r2SCAN on r2SCAN+rVV10 geometries run on Ge(100)(2×1) with 0.5 ML OH and 0.5 ML H paired on each dimer, with OH confined to one side of the row, Ti atom (in Cl3Ti; bonded to 3 Cl, and to O of the surface) of the adsorbed product of the step O-H* + TiCl4 → O-TiCl3* + HCl, adsorbed at a surface density of 0.78 × 10¹⁴ per cm² (remark: the product may have lower forms) finished: Bader effective charge of titanium in the ground state = 2.05 e
r²SCAN run on Ti-for-Ru substitution in amorphous Ru50Ti50, averaged over sites (remark: a learned potential made the glass) finished: Bader charge on the Ti atom = 0.87 e, V_B(Ti) = 12.1 Å³, magnetic moment of Ti = 0 Bohr magnetons, shortest interatomic distance from Ti = 2.45 Å
r2SCAN on r2SCAN+rVV10 geometries run on clean rutile TiO2(110), surface Ti atom (bonded to 5 O, and to C of the adsorbate; 0.9 Å below the adsorbate-free surface's top heavy atom) beside the adsorbed product of the step ZnEt2 → ZnEt* + Et*, adsorbed at a surface density of 0.87 × 10¹⁴ per cm² (remark: the product may have lower forms) finished: Bader effective charge of titanium in the ground state = 2.19 e
r²SCAN run on (010)-oriented monoclinic ZrO2 between two (001)-oriented TiN electrodes with O added at an areal density of 5.5 nm⁻², Ti atom (bonded to 4 O at 1.75 to 2.09 Å and 2 N at 2.13 to 2.27 Å; bonded to the added O; 1.2 Å outside the electrode's outer plane) at interstitial O (2.5 Å into the monoclinic ZrO2(010) from the electrode's outer plane) in a stack (remark: one small model of the interface; includes a wider rearrangement of the stack; atoms move off their sites) finished: Bader atomic charge Q_B(Ti) in the electronic ground state = 2.20 e
r2SCAN on r2SCAN+rVV10 geometries run on bare C54-TiSi2(001), surface Ti atom (bonded to 8 Si, and to S of the adsorbate; level with the adsorbate-free surface's top heavy atom) beside intact adsorbed COS, coverage 0.64 per nm² (remark: the thin slab distorts; the surface is metastable, as it has a lower form; partly dissociated, with a bond stretched by over 18%) finished: Bader effective charge of titanium in the ground state = 1.28 e, final-state partial charge on Ti from Bader analysis, including the charge of the core hole = 0.87 e
r²SCAN run on monoclinic HfO2, C(O)-Ti(Hf) complex, charge +2, on the O site with 3 Hf at 2.04 to 2.14 Å, atom: Ti with 6 O at 1.95 to 2.32 Å and 1 C at 1.98 Å, part of the defect finished: ground-state partial charge on titanium from Bader analysis = 2.08 e
r²SCAN run on an extra Ti atom in amorphous Al2O3, charge +3, mean over cells (remark: a learned potential made the glass) finished: Ti Bader charge, transition-state configuration of migration = 1.93 e, total spin moment at the transition state (TS) of the hop = 1 Bohr magnetons, nearest-neighbor distance of Ti at the transition state of migration = 1.85 Å, host strain energy at the saddle point of the hop = 7.06 eV
r²SCAN run on bixbyite In2O3 (Ia-3), Ga on In's site next to Ti on In's site, charge +1, on the In site with 6 O at 2.13 to 2.23 Å, atom: Ti with 6 O at 1.86 to 2.17 Å, part of the defect finished: ground-state partial charge on titanium from Bader analysis = 2.31 e
r²SCAN run on monoclinic HfO2(001) between Ti3AlC(001) electrodes, Ti atom (bonded to 1 H at 1.81 Å, 1 C at 2.16 Å and 3 Al at 2.67 to 2.83 Å; bonded to the added H; in the electrode's outer plane) at H on O's site (1.6 Å into the monoclinic HfO2(001) from the electrode's outer plane) in a stack (remark: one small model of the interface; the stack's own moments are left out) finished: Bader atomic charge Q_B(Ti) in the electronic ground state = 1.14 e
r2SCAN on r2SCAN+rVV10 geometries run on clean (111) surface of iridium, Ti atom (bonded to 4 Br, and to 4 Ir of the surface) of intact adsorbed TiBr4, adsorbed at a surface density of 0.98 × 10¹⁴ per cm² finished: Bader effective charge of titanium in the ground state = 1.70 e, final-state partial charge on Ti from Bader analysis, including the charge of the core hole = 1.34 e, increase in the adsorbate's Bader electron population with the core hole (an overestimate of the charge transfer) = 1.16
r²SCAN run on NbC (Fm-3m, cubic), Ti(i) defect finished: Bader charge on Ti = 1.23 e, local magnetic moment on Ti = 0 Bohr magnetons, defect relaxation volume = 22.0 Å³, closest Ti-C contact = 1.98 Å, closest Ti-Nb contact = 2.39 Å
r2SCAN on r2SCAN+rVV10 geometries run on hydroxylated α-Al2O3(0001) slab carrying 15.3 bridging OH groups per square nanometer of surface, Ti atom (bonded to 4 O, and to O of the surface) of intact adsorbed Ti(OMe)4, adsorbed at a surface density of 0.73 × 10¹⁴ per cm² (remark: less sure, as electrons probably drifted into a level that the hole pulls down) finished: final-state partial charge on Ti from Bader analysis, including the charge of the core hole = 2.02 e, increase in the adsorbate's Bader electron population with the core hole (an overestimate of the charge transfer) = 0.30
r²SCAN run on HfSiO4 (I41/amd), Ti on Hf's site next to a vacancy of O, charge +2, atom: Ti with 7 O at 1.86 to 2.33 Å, part of the defect finished: ground-state partial charge on titanium from Bader analysis = 2.36 e
r²SCAN run on Ti_i in amorphous Si3N4, charge state 0, averaged over cells (remark: a learned potential made the glass; charge or spin leaves the guest in some cells) finished: Ti Bader charge, transition-state configuration of migration = 1.68 e, total spin moment at the transition state (TS) of the hop = 0.5 Bohr magnetons, nearest-neighbor distance of Ti at the transition state of migration = 1.91 Å, host strain energy at the saddle point of the hop = 8.32 eV
r2SCAN on r2SCAN+rVV10 geometries run on bare Si(100), with buckled dimers (p(2×2)), Ti atom (in C6H18N3Ti; bonded to 3 N, and to Si of the surface) of the adsorbed product of the step Ti(NMe2)4 → Ti(NMe2)3* + NMe2*, coverage 0.85 per nm² (remark: the product may have lower forms) finished: Bader effective charge of titanium in the ground state = 1.78 e